{"compound": "ScPdZn₄", "space_group": "No. 216", "system": "neutral point defect Pd_Sc, 24 atoms/cell", "method": "HSE06", "remark": "doubtful", "DOS within ~0.4 eV of EF [states/eV per atom]": 0.315}
{"compound": "Pb₇GaSn", "space_group": "No. 149", "method": "vdW-DF-cx", "DOS within ~0.4 eV of EF [states/eV per atom]": 0.445}
{"compound": "TaW3Se6Te2", "space_group": "Pmm2", "method": "HSE06", "DOS within ~0.4 eV of EF [states/eV per atom]": 0.173}
{"compound": "Sc₆Al₂CO", "space_group": "No. 225", "system": "point defect Ga_Al, 1-in-8 replacement", "method": "HSE06", "DOS within ~0.4 eV of EF [states/eV per atom]": 0.388}